DFT results

At the r²SCAN level, a carbon interstitial (C$_{i}$) in rhombohedral La$_5$Ni$_{11}$ [R3m, No. 160] shows a binding energy of one added C atom of 0.65 eV, a volume that one added C atom takes up of 21.9 Å³ and a change of the cell's net moment with one C atom added of 0.00 μB.
At the r²SCAN level, interstitial C in CaLaPd6 [P4/mmm] shows a binding energy of one added C atom of 0.65 eV, a volume that one added C atom takes up of 4.6 Å³ and a change of the cell's net moment with one C atom added of 0.00 μB.
At the r²SCAN level, a carbon interstitial (C$_{i}$) in hexagonal BaPt$_5$ [P6/mmm, No. 191] shows a binding energy of one added C atom of -1.35 eV, a volume that one added C atom takes up of 18.0 Å³ and a change of the cell's net moment with one C atom added of 0.00 μB.
At the LDA level, a carbon interstitial (C$_{i}$) in tetragonal ScHf$_5$Pd$_{16}$Si$_7$ [I4mm, No. 107] shows a binding energy of one added C atom of 1.56 eV, a volume that one added C atom takes up of -0.3 Å³ and a change of the cell's net moment with one C atom added of 0.00 μB.
According to r²SCAN, a carbon interstitial (C$_{i}$) in cubic ErPt$_3$ [Pm$\bar{3}$m, No. 221] (remark: 4f moments left out) has a binding energy of one added C atom of -1.18 eV, a volume that one added C atom takes up of 8.4 Å³ and a change of the cell's net moment with one C atom added of 0.00 μB.
According to r²SCAN, a carbon interstitial (C$_{i}$) in tetragonal Ta$_4$WNi$_{15}$ [I4/m, No. 87] has a binding energy of one added C atom of -1.09 eV, a volume that one added C atom takes up of 9.1 Å³ and a change of the cell's net moment with one C atom added of 0.00 μB.